1. Sn2TiO4 (P42/mbc), Hf substituting for Sn, 1 in 8: SCAN (remark: doubtful: it includes the strain energy of another functional's geometry) ΔE_sub -2.26 eV
2. SrAl (Cmcm), neutral Al-on-Sr antisite, 32-atom cell, Al-rich: OFR2 (remark: doubtful: it includes the strain energy of another functional's geometry) defect formation energy -0.23 eV
3. Mg4FeRh5 (P4/mmm), Pt substituting for Rh (site 2 of 3), 5% Pt: DFT (PBEsol) lattice parameter a 3.055 Å, unit-cell edge length c 15.34 Å, mean dopant–neighbour distance over the 14 closest atoms 2.817 Å, ΔV_atom/V_atom 0.270 %
4. (100) tetragonal La-Pt-Zn compound LaPt2Zn4 surface (P4_2/mnm, #136), film thickness 11.3 Å: WC computed energy gap 0.00 eV